DFT results

Compound	Case	Functional	Remark	Result
bare AlN (10-10) substrate	surface N atom (bonded to H and 3 Al; level with the adsorbate-free surface's top heavy atom) beside reacted H2S (split into SH (on Al) and H (on N)), coverage 1.08 per nm²	r2SCAN+rVV10	other products may be lower	bond length N-H 1.02 Å; shortest bond length N-Al 1.89 Å; longest bond length N-Al 1.92 Å
amorphous Si3N4 (NH2: 4.3 nm⁻², NH: 4.3 nm⁻²)	surface N atom (bonded to 2 H and Si, and to Si of the adsorbate; 0.9 Å below the adsorbate-free surface's top heavy atom) beside intact adsorbed SiH2Cl2, coverage 0.86 per nm²	r2SCAN+rVV10	one small patch, and a learned potential made the glass; the surface is metastable, as it has a lower form	bond length N-H 1.02 Å; bond length N-Si 1.81 Å; bond length N-Si (to the adsorbate) 2.06 Å
(101) face of alpha-cristobalite SiO2 carrying 4.9 hydroxyls per square nanometre as single silanols	N atom (in C10H31N5Ta; bonded to H, 2 C and Ta) of reacted Ta(NMe2)5 (turned into C10H31N5Ta (with H from the slab, on O)), coverage 0.61 per nm²	r2SCAN+rVV10	other products may be lower	bond length N-H 1.02 Å; bond length N-C 1.48 Å; bond length N-Ta 2.44 Å; height above the adsorbate-free surface's top heavy atom 1.5 Å
hydroxylated monoclinic HfO2(-111), with 2.3 terminal OH and 2.3 bridging OH per nm²	N atom (in C2H7N, which has no bond to the surface; bonded to H and 2 C) of reacted Hf(NMe2)4 (split into C6H18HfN3 (on Hf and O) and C2H7N (with H from the slab, with no bond to the surface)), coverage 0.76 per nm²	r2SCAN+rVV10	other products may be lower	bond length N-H 1.02 Å; shortest bond length N-C 1.44 Å; longest bond length N-C 1.45 Å; height above the adsorbate-free surface's top heavy atom 1.7 Å
bare NiSi(010), in the setting Pnma, whose b is the shortest axis	N atom (bonded to H and 2 C, and to Si of the surface) of intact adsorbed HNMe2, coverage 0.89 per nm²	r2SCAN+rVV10	the thin slab distorts; the surface is metastable, as it has a lower form	bond length N-H 1.03 Å; bond length N-C 1.48 Å; bond length N-Si (to the surface) 1.96 Å; height above the adsorbate-free surface's top heavy atom 1.8 Å
Mo(110) (clean surface)	N atom (in NH2; bonded to 2 H, and to 2 Mo of the surface; one of 2 alike) of the adsorbed product of the step N2H4 → NH2* + NH2* (N2H4 dissociates at its N-N bond), coverage 0.89 per nm²	r2SCAN+rVV10	the product may have lower forms	bond length N-H 1.02 Å; shortest bond length N-Mo (to the surface) 2.16 Å; longest bond length N-Mo (to the surface) 2.18 Å; height above the adsorbate-free surface's top heavy atom 1.8 Å
Ru(0001) surface with a monolayer of hydrogen adsorbed at fcc hollow sites	N atom (in C2H7N, which has no bond to the surface; bonded to H and 2 C) of reacted Sn(NMe2)4 (split into C6H18N3Sn (on Ru) and C2H7N (with H from the slab, with no bond to the surface)), coverage 0.99 per nm²	r2SCAN+rVV10	other products may be lower	bond length N-H 1.02 Å; bond length N-C 1.46 Å; height above the adsorbate-free surface's top heavy atom 3.3 Å
Cu(111) (clean surface)	N atom (bonded to 2 H and C, and to Cu of the surface) of intact adsorbed BuNH2, coverage 1.14 per nm²	r2SCAN+rVV10	-	bond length N-H 1.02 Å; bond length N-C 1.48 Å; bond length N-Cu (to the surface) 2.10 Å; height above the adsorbate-free surface's top heavy atom 2.3 Å
Si-terminated bare CoSi2(111) surface (outermost trilayer Si-Co-Si)	N atom (bonded to H and 2 C, and to Si of the surface) of intact adsorbed HNMe2, coverage 0.91 per nm²	r2SCAN+rVV10	-	bond length N-H 1.02 Å; shortest bond length N-C 1.48 Å; longest bond length N-C 1.49 Å; bond length N-Si (to the surface) 1.98 Å; height above the adsorbate-free surface's top heavy atom 1.9 Å
NH2/H-terminated Si(100)-(2×1) (one of each per dimer, all NH2 on the same side of the dimer row)	surface N atom (bonded to H and Si, and to Hf of the adsorbate; level with the adsorbate-free surface's top heavy atom) beside the adsorbed product of the step N-H* + HfCl4 → N-HfCl3* + HCl, coverage 0.85 per nm²	r2SCAN+rVV10	the product may have lower forms	bond length N-H 1.02 Å; bond length N-Si 1.73 Å; bond length N-Hf (to the adsorbate) 2.00 Å
bare NiAl(110)	N atom (bonded to 3 H, and to Al of the surface) of intact adsorbed NH3, coverage 1.08 per nm²	r2SCAN+rVV10	-	bond length N-H 1.02 Å; bond length N-Al (to the surface) 2.07 Å; height above the adsorbate-free surface's top heavy atom 2.2 Å
NH-terminated TiN(111) (1 ML of NH on the sites of the next N layer)	surface N atom (bonded to H and 3 Ti, and to Hf of the adsorbate; 0.1 Å above the adsorbate-free surface's top heavy atom; one of 2 alike) beside the adsorbed product of the step N-H* + HfCl4 → N-HfCl3* + HCl, coverage 1.08 per nm²	r2SCAN+rVV10	an idealized termination; the product may have lower forms	bond length N-H 1.02 Å; shortest bond length N-Ti 2.08 Å; longest bond length N-Ti 2.17 Å; bond length N-Hf (to the adsorbate) 2.29 Å
clean C54-TiSi2(001)	N atom (bonded to 2 H and C, and to Ti of the surface) of intact adsorbed aniline, coverage 0.64 per nm²	r2SCAN+rVV10	the thin slab distorts; the surface is metastable, as it has a lower form; a bond of the surface opens	bond length N-H 1.02 Å; bond length N-C 1.43 Å; bond length N-Ti (to the surface) 2.30 Å; height above the adsorbate-free surface's top heavy atom 2.3 Å